Computed values

## Mo(110), with half a layer of O in threefold hollows (2×1), surface Mo atom (bonded to O, H and 10 Mo; 1.2 Å below the adsorbate-free surface's top heavy atom) beside the adsorbed product of the step MeOH → OMe* + H* (MeOH dissociates at a bond to H), coverage 0.89 per nm²
r²SCAN on r²SCAN+rVV10 geometries results
remark: the product may have lower forms
Bader charge of Mo (ground state): 0.47 e
Bader charge of Mo (with the core hole, counting its charge): 0.02 e